Computed values

Formula  Symmetry  System  Theory  Remark  Result
gas-phase dissociative ionization e⁻ + nBuNH2 → nPr + CH2NH2⁺ + 2 e⁻  -  parent molecule: butylamine  ωB97M-V//ωB97X-D3(BJ)  -  Eth (thermochemical, 0 K) 9.65 eV
isolated neutral Zn–Mo diatomic system  -  lowest state found, E_int/Vnn, with Vnn the nuclear repulsion energy  scalar-relativistic r2SCAN  not checked against measurements  screening function at an interatomic distance of 1.3 Å 0.00264; screening function at an interatomic distance of 1.4 Å 0.00190; screening function at an interatomic distance of 1.5 Å 0.00138; screening function at an interatomic distance of 1.6 Å 0.000989; screening function at an interatomic distance of 1.8 Å 0.000507; screening function at an interatomic distance of 2 Å 0.000216
an isolated pair of neutral O and I atoms  -  lowest electronic state found, positive if the I end is positive  scalar-relativistic r2SCAN  -  dipole moment at R = 0.5 Å 2.39 D; dipole moment at R = 0.6 Å 1.36 D; dipole moment at R = 0.7 Å -3.33 D; dipole moment at R = 0.8 Å -3.18 D; dipole moment at R = 0.9 Å -2.49 D; dipole moment at R = 1 Å -1.45 D
gaseous AlMe2(GeH3)  -  name: (germyl)dimethylaluminium  ωB97M-V without VV10//ωB97X-D3(BJ)  not checked against measurements  isotropic static electronic polarizability 13.6 Å^3
alpha-quartz SiO2  P3221  Cd on Si's site, net spin 1 μB at charge +1 and 0 μB at charge 0  r2SCAN + one-dimensional multiphonon theory with HSE06 coupling  it has rearranged away from the named sites; the same atoms are lower as another defect; from an extrapolated curve; other routes probably dominate; such values missed their lab check badly, and real capture can be far faster  direct multiphonon-emission cross section for valence-band hole capture at room temperature, q = 0 7.8e-16 cm²
zinc-blende TeZn  -  substitutional cadmium on the zinc site, zero net charge  r2SCAN meta-GGA  a lower structure may have been missed; this charge state may not be the stable one  off-center displacement of Cd 0.01 Å
gaseous SiCl2(OtBu)  -  name: (tert-butoxo)dichlorosilicon  ωB97M-V//ωB97X-D3(BJ)  -  Si(3s) character of the attached electron's orbital at the anion's equilibrium geometry 33 %; Si(3p) character of the attached electron's orbital at the anion's equilibrium geometry 31 %; Cl(3p) character of the attached electron's orbital at the anion's equilibrium geometry 28 %; RMS radius of the excess-electron orbital in the relaxed anion 2.0 Å
O* + HI* → I* + OH* on Co(0001)  -  -  optB88-vdW//rev-vdW-DF2  the same calculation in rev-vdW-DF2 missed its lab check; no saddle, as the path falls straight to the products  peak energy of the proposed reaction pathway with respect to the separately adsorbed reactants 0.03 eV
wurtzite BeO  P63mc, no. 186  substitutional sulfur on the oxygen site  r2SCAN with HSE06 band edges  a further charge may be stable; the carriers may be the host's own; a charge may not be stable  max. stable charge state q 4 e
a Si vacancy near the interface of HfO2 on Si(001)  -  1.7 Å into the Si from interface 1, the upper (001) face of Si against HfO2, at a site bonded to 4 Si  HISS  one site in one model; the carrier is trapped on other atoms nearby; not converged with the cell's size; the same calculation in HSE06 missed its lab check  Fermi energy relative to the Si VBM at which charge states -1 and -2 are equally stable 1.40 eV
Cu(111) with a 1 ML pseudomorphic Co cap  -  -  RPBE  the added element's arrangement is assumed  electron work function 5.0 eV
electron attachment to an isolated HfCl3(OSiH3) molecule with dissociation into neutral HfCl3 and the SiH3O⁻ anion  -  -  PBE0-D3(BJ)//ωB97X-D3(BJ)  not checked against measurements  Eth (thermochemical, 0 K) 2.87 eV
F substituting for one Si atom in the topmost atomic layer of Si-terminated C54 TiSi2(111)  -  off-site relaxation of F, indices for a cell with a < b < c  RPBE on rescaled rev-vdW-DF2 geometries  the same calculation in rev-vdW-DF2 missed its lab check on pure metals; the clean surface is partly reconstructed  substitution energy of F for Si (F referenced to gas-phase HF minus ½ H2, Si to solid Si) -0.74 eV; solute segregation energy (zero at the corresponding site 4.4 Å deep, negative where this site is more stable) -2.99 eV
amorphous indium zinc oxide with an atomic In:Zn ratio of 1:3  -  O atom (bonded to 1 In and 3 Zn; 2.45 Å from the defect) at interstitial H (charge -1; as H on metal; nearest metals Zn at 1.7 Å, Zn at 1.7 Å, Zn at 2.5 Å, Zn at 2.7 Å and Zn at 2.8 Å)  HSE06 on r2SCAN geometries  such values missed their lab check; a learned potential made the glass; usually not the lowest form at this charge; the sign means little, as η is near 1  ¹⁷O QCC (C_Q) 2.87 MHz
Lu-doped wurtzite Al0.75Sc0.25N with Lu on 12.5% of cation sites  -  fully relaxed, single Al30Sc12Lu6N48 SQS, single domain  r2SCAN+rVV10  not checked against measurements  C11 291 GPa; C12 151 GPa; C13 132 GPa; C33 200 GPa; C44 101 GPa
H interstitial in amorphous In-Ga-O (In:Ga = 1:2)  -  realization no. 1 of the 180-atom cell  DD-PBE0 + transition-state theory with r2SCAN prefactors  a learned potential made the glass; the activation energy is too high, to judge by measurements; the highest saddle's energy is only estimated  Ea(D) of the defect (q = +1, 100–400 °C) 1.46 eV; log10 of the Arrhenius prefactor of the diffusivity in cm²/s for charge +1 between 100 and 400 °C -1.1